DFT results

- TaRhNiCu intermetallic (I-4m2, no. 119): GGA-PBEsol electronic density of states near the Fermi level (within about 0.2 eV) 0.453 states/eV per atom, average electron speed at the Fermi level 4.683 10⁵ m/s, Hill shear modulus 90.93 GPa, VRH Young's modulus 242.5 GPa, C11 299.9 GPa, C12 206.7 GPa
- molybdenum hafnium tantalum carbide MoHfTaC$_3$ (Imm2, no. 44): r2SCAN+SOC electronic density of states near the Fermi level (within about 0.2 eV) 0.375 states/eV per atom
- LaPdGaSn intermetallic (R3m, no. 160): HISS electronic density of states near the Fermi level (within about 0.2 eV) 0.352 states/eV per atom, average electron speed at the Fermi level 7.291 10⁵ m/s
- Ti$_2$NbAl$_5$ intermetallic (Pmm2, no. 25): r2SCAN+rVV10 electronic density of states near the Fermi level (within about 0.2 eV) 0.436 states/eV per atom
- ZnRh$_2$ intermetallic (Fd-3m, no. 227), cell parameters taken from MgRh$_2$: OFR2 (remark: doubtful) electronic density of states near the Fermi level (within about 0.2 eV) 1.170 states/eV per atom
- Ti$_6$InSn intermetallic (P-6m2, no. 187): r²SCAN electronic density of states near the Fermi level (within about 0.2 eV) 0.823 states/eV per atom
- VW intermetallic (Fd-3m, no. 227), biaxial ε$_∥$ = -0.75%, (111) plane: GGA-PBEsol electronic density of states near the Fermi level (within about 0.2 eV) 0.861 states/eV per atom, average electron speed at the Fermi level 5.278 10⁵ m/s, total energy per atom referenced to zero strain 1.542 meV atom⁻¹, average of the two in-plane principal stresses (tension taken as positive) -2.222 GPa
- WNi$_4$ intermetallic (I4/mmm, no. 139): DFT-LDA electronic density of states near the Fermi level (within about 0.2 eV) 1.585 states/eV per atom, spin polarization ratio near the Fermi energy -41.60 %, maximum site-projected spin moment 0.350 μ_B
- InGa$_2$NAs$_2$ (Imm2, no. 44), +2.25% shear deformation between [100] and [001]: r2SCAN+SOC electronic density of states near the Fermi level (within about 0.2 eV) 0.042 states/eV per atom, total energy per atom referenced to zero strain 1.787 meV atom⁻¹, shearing stress (τ) 1.273 GPa
- barium manganese gallium germanide BaMnGa$_2$Ge (P4/mmm, no. 123), biaxial ε$_∥$ = +2.4%, (100) plane: AM05 electronic density of states near the Fermi level (within about 0.2 eV) 0.444 states/eV per atom, total energy per atom referenced to zero strain 15.33 meV atom⁻¹, average of the two in-plane principal stresses (tension taken as positive) 4.767 GPa
- CuGeP$_2$ (I-42d, no. 122): r²SCAN electronic density of states near the Fermi level (within about 0.2 eV) 0.491 states/eV per atom
- TaAu intermetallic (P4/mmm, no. 123): DFT-LDA electronic density of states near the Fermi level (within about 0.2 eV) 0.702 states/eV per atom, average electron speed at the Fermi level 6.124 10⁵ m/s
- RhPd (P3m1): WC electronic density of states near the Fermi level (within about 0.2 eV) 1.757 states/eV per atom, average electron speed at the Fermi level 2.716 10⁵ m/s
- niobium vanadium silicide NbV$_2$Si (Ama2, no. 40): HSE electronic density of states near the Fermi level (within about 0.2 eV) 0.813 states/eV per atom
- AlB2-type TaB2 (P6/mmm): HSE electronic density of states near the Fermi level (within about 0.2 eV) 0.279 states/eV per atom, average electron speed at the Fermi level 10.33 10⁵ m/s
- indium zirconium telluride InZrTe (P4/nmm, no. 129): HSE electronic density of states near the Fermi level (within about 0.2 eV) 0.367 states/eV per atom
- C40 vanadium disilicide (P6$_2$22, no. 180), under biaxial strain of +2% in the (11-20) plane, other dimensions fixed: WC electronic density of states near the Fermi level (within about 0.2 eV) 0.610 states/eV per atom
- Nb$_2$IrRh intermetallic (P4/mmm, no. 123): r²SCAN electronic density of states near the Fermi level (within about 0.2 eV) 0.754 states/eV per atom, average electron speed at the Fermi level 5.392 10⁵ m/s, orientationally averaged unscreened plasma frequency 7.123 eV, ħω_p,ab 7.596 eV, intraband plasma energy for polarisation parallel to the c axis 6.068 eV, ρ × λ (directional average) 6.531 10⁻¹⁶ Ω m²
- Ga$_4$N$_3$As (P3m1, no. 156), biaxial ε$_∥$ = +1.5%, (10-10) plane: HSE12 electronic density of states near the Fermi level (within about 0.2 eV) 0.049 states/eV per atom
- RhAlCu$_6$ intermetallic (P4/mmm, no. 123): DFT-LDA (remark: doubtful) electronic density of states near the Fermi level (within about 0.2 eV) 0.277 states/eV per atom
- zirconium gallium silicide Zr$_4$GaSi (I422, no. 97): r²SCAN electronic density of states near the Fermi level (within about 0.2 eV) 0.703 states/eV per atom
- scandium titanium nitride ScTiN (P-6m2, no. 187), cell parameters taken from ScZrN: HISS+SOC electronic density of states near the Fermi level (within about 0.2 eV) 0.366 states/eV per atom
- WRuCu$_2$ intermetallic (Ama2, no. 40): vdW-DF-cx (remark: doubtful) electronic density of states near the Fermi level (within about 0.2 eV) 0.663 states/eV per atom
- Hf2GaN (R-3m): HISS electronic density of states near the Fermi level (within about 0.2 eV) 0.283 states/eV per atom, average electron speed at the Fermi level 6.334 10⁵ m/s
- HfZr2C2 (R-3m): HSE electronic density of states near the Fermi level (within about 0.2 eV) 0.321 states/eV per atom
- tin silicide SnSi$_3$ (Cmcm, no. 63), under biaxial strain of -3% in the (001) plane, other dimensions fixed: SG4 electronic density of states near the Fermi level (within about 0.2 eV) 0.218 states/eV per atom, total energy per atom referenced to zero strain 26.46 meV atom⁻¹, average of the two in-plane principal stresses (tension taken as positive) -6.525 GPa
- WTlOBr$_4$ (C2/m, no. 12): HSE electronic density of states near the Fermi level (within about 0.2 eV) 0.504 states/eV per atom
- TiPdCu (I4mm), on the lattice of HfPdCu: DFT-LDA electronic density of states near the Fermi level (within about 0.2 eV) 0.690 states/eV per atom, average electron speed at the Fermi level 2.657 10⁵ m/s
- TaRu intermetallic (Pmmn, no. 59), cell parameters taken from MoRu: r²SCAN electronic density of states near the Fermi level (within about 0.2 eV) 1.111 states/eV per atom, average electron speed at the Fermi level 3.902 10⁵ m/s
- ScRhPt2 (P4/mmm), +2% uniaxial strain along [100]: DFT-LDA electronic density of states near the Fermi level (within about 0.2 eV) 0.872 states/eV per atom, average electron speed at the Fermi level 4.085 10⁵ m/s
- hafnium tantalum niobium carbide HfTaNbC$_2$ (Imm2, no. 44), biaxial ε$_∥$ = -1%, (001) plane: DFT-LDA electronic density of states near the Fermi level (within about 0.2 eV) 0.288 states/eV per atom
- Ag$_2$Au intermetallic (I4/mmm, no. 139), cell parameters taken from Pd$_2$Au: OFR2 electronic density of states near the Fermi level (within about 0.2 eV) 0.266 states/eV per atom, average electron speed at the Fermi level 12.01 10⁵ m/s